{"compound": "rhombohedral scandium bismuth selenide (Sc2BiSe)", "space_group": "R3m", "system": "neutral Se-site vacancy (VSe), 28-site supercell", "method": "PBEsol", "average DOS within approximately ±0.4 eV of the Fermi level [states/eV per atom]": 0.722}
{"compound": "trigonal molybdenum phosphide (MoP)", "space_group": "P3m1", "system": "Bi substituting for Mo (BiMo), 1/18 substitution", "method": "WC", "average DOS within approximately ±0.4 eV of the Fermi level [states/eV per atom]": 0.421}